Computed values

| Crystal | Space group | Method | Result |
|---|---|---|---|
| Ba3TiTa4O15 | Pc | HSE06 | calculated smallest direct band-gap energy Eg,dir 4.46 eV; calculated energy gap including spin-orbit interaction 3.85 eV; calculated minimum direct band gap with spin-orbit coupling 4.39 eV |
| C26H20N2O4S4 | P-1 | HSE06 | calculated smallest direct band-gap energy Eg,dir 1.72 eV; calculated energy gap including spin-orbit interaction 1.72 eV |